According to r2SCAN+D3(BJ)-ATM, monoclinic Mg6SSe2Te3 (space group Pm) (+2.4% equibiaxial strain in (100), other strain components zero) has a mean clamped-ion dielectric constant of 4.609 and an isotropically averaged refractive index n(λ → ∞) of 2.147. At the SCAN level, cubic MgScIrGe (space group F-43m) shows a theoretical E_gap of 0.3 eV. According to DFT-LDA, Pt2CuAl (space group I4/mmm) has a formation energy of -0.7 eV/atom. According to N12, triclinic V2TaWGe8 (space group P-1) has a DOS near E_F (about ±0.4 eV) of 0.370 states/eV per atom and a formation energy referenced to the C2/m phases of VTaGe4 and VWGe4 of -1.745 meV/atom. According to optB86b-vdW, La5YAu4In2 (space group I4mm) (on the lattice of La5YAu4Ag2) (remark: doubtful: the average over energy may be far from the value at the Fermi level itself, and can even change the other way) has a DOS near E_F (about ±0.4 eV) of 0.893 states/eV per atom. According to DFT (PBEsol), orthorhombic MoIr5 (space group Cmmm) (remark: without LO-TO splitting) has an ω_max(Γ) of 230 cm-1. According to r2SCAN+D3(BJ), monoclinic Hf2GeS4Se2 (space group Cm) (-1.5% uniaxial deformation along [010]) has an energy relative to the unstrained structure of 2.238 meV/atom and a σ (uniaxial, tension positive) of -2.066 GPa. At the rVV10 level, MoVS2Se2 (space group P-6m2) shows a compression modulus of 50 GPa. According to DFT (PBEsol), monoclinic AgAlSe2O8 (space group C2/m) has a Debye temperature derived from elastic moduli of 330.9 K. According to PET-OMat-S (machine-learned potential), hexagonal NiCu2Sn2 (space group P-6m2) (in the unit cell of PdCu2Sn2) has a lowest Γ-point phonon frequency excluding acoustic modes (imaginary reported as negative) of 69.33 cm-1. At the optB88-vdW level, rhombohedral Cd3HgS2Se2 (space group R3m) (remark: doubtful: the gap is so narrow that the bands may be crossed or inverted) shows a theoretical minimum direct band gap of 0.088 eV. According to vdW-DF2, tetragonal CaIrNiSi2 (space group I-4m2) has a DOS near E_F (about ±0.2 eV) of 0.617 states/eV per atom, a shear modulus (VRH average) of 42.57 GPa, a Hill Young's modulus E_H of 111.9 GPa, a C11 of 166.7 GPa, a C12 of 50.61 GPa and a C13 of 76.44 GPa. According to r2SCAN meta-GGA, orthorhombic Ti4NiPd (space group Cmmm) has a lowest Γ-point phonon frequency excluding acoustic modes (imaginary reported as negative) of 101.3 cm-1. At the DFT (PBEsol) level, orthorhombic Pd2SO (space group Fmmm) shows a DOS near E_F (about ±0.4 eV) of 0.302 states/eV per atom, a shear modulus (VRH average) of 23.02 GPa, a Hill Young's modulus E_H of 65.36 GPa, a highest Gamma-point phonon wavenumber of the calculated cell of 486.4 cm-1, a formation energy referenced to the P42/mmc phases of PdO and PdS of 72.54 meV/atom and a Poisson's ratio ν_H in the Hill approximation of 0.420. According to B3LYP, tetragonal Au2AlBSe4 (space group I-4) has a theoretical E_gap of 1.6 eV. At the MACE-MPA-0 (machine-learned potential) level, rhombohedral Li2AgBiBr6 (space group R3) ((0001) plane strained biaxially by +1%) shows a mean atomic volume of 29 Å³ per atom. At the GAM level, orthorhombic calcium trisulfide (space group Aea2) (-2.25% equibiaxial strain in (001), other strain components zero) (remark: without LO-TO splitting) shows an ω_max(Γ) of 547 cm-1. At the r2SCAN meta-GGA level, monoclinic Ag4AuSn (space group C2) (-1.2% uniaxial deformation along [001]) shows a lowest Γ-point phonon frequency excluding acoustic modes (imaginary reported as negative) of 57.05 cm-1. According to SOGGA, Ru2GaAl (space group Fm-3m) (on the lattice of Co2GaAl) (remark: without LO-TO splitting) has an ω_max(Γ) of 431 cm-1. At the HSE06 hybrid DFT level, rhombohedral BaPd2Sn (space group R-3m) (in the unit cell of BaRh2Sn) shows a theoretical E_gap of 0.0 eV. According to DFT (PBEsol), monoclinic Mg4S2SeTe (space group Pm) has a transverse sound velocity v_t of the polycrystalline aggregate of 2.220 km/s and a Debye temperature derived from elastic moduli of 251.8 K. At the MACE-MPA-0 (machine-learned potential) level, SrLa2YRu (space group P4/mmm) shows a shear modulus (VRH average) of 19.14 GPa, a Hill Young's modulus E_H of 50.50 GPa, a C11 of 75.28 GPa, a C12 of 31.85 GPa, a C13 of 31.26 GPa and a C33 of 78.82 GPa. At the HSE06 hybrid DFT level, C15 TiCo2 (space group Fd-3m) (+1% biaxial strain in the (110) plane) (remark: without LO-TO splitting) shows an ω_max(Γ) of 382 cm-1. According to HSE06 hybrid DFT, SrNbNO2 (space group I4cm) (-0.5% uniaxial strain along [110]) has a lowest Γ-point phonon frequency excluding acoustic modes (imaginary reported as negative) of 58.93 cm-1. According to r2SCAN meta-GGA, tetragonal Ti3InGa2 (space group P4/mmm) has a crystal density of 6.629 g/cm3, a mean NN distance of 2.783 Å, a unit cell dimension a of 2.878 Å, a c-axis lattice parameter of 12.04 Å and a mean bond length between the Ga site and its 12 nearest neighbours of 2.808 Å. According to DFT (PBEsol), tetragonal Zr3Pt3Ge2C (space group I-4m2) has a Debye temperature derived from elastic moduli of 237.6 K. At the DFT (PBEsol) level, cubic CoGaGe (space group F-43m) shows a lowest Γ-point phonon frequency excluding acoustic modes (imaginary reported as negative) of 184.8 cm-1. According to SevenNet-0 (machine-learned potential), monoclinic CdGe2O5 (space group C2/c) has a formation energy of -1.5 eV/atom. At the HISS level, orthorhombic TaW3 (space group Immm) ((001) plane strained biaxially by -1%) shows a mean atomic volume of 16 Å³ per atom. According to rSCAN, orthorhombic Cd3STe2 (space group Imm2) has a theoretical E_gap of 0.9 eV. At the optB88-vdW level, monoclinic Na2LaBiSe4 (space group P2/m) shows a mean atomic volume of 28 Å³ per atom. According to WC, orthorhombic HfNb2C2 (space group Immm) (remark: doubtful: it includes the strain energy of another functional's geometry) has a formation energy of -0.7 eV/atom.